DFT results

At the LDA level, rhombohedral ScInGa2O6 [R3] (remark: doubtful) shows a direction-averaged hole mass m_h (harmonic mean) of 1.901 m_0.